Calculated properties

We ran WC on BaPbGe2O6 in Fm-3m and found that its minimum optical phonon frequency ω_min at the Γ point (imaginary modes negative) is 39.21 cm^-1.

When 36H-SiC (+4.5% uniaxial strain along [0001], other dimensions held) is calculated with GFN1-xTB (tight binding), the effective mass of electrons is 0.77 m_e. Experiment gives unstrained SiC (phase not stated) an electron mass of 0.6 m_e.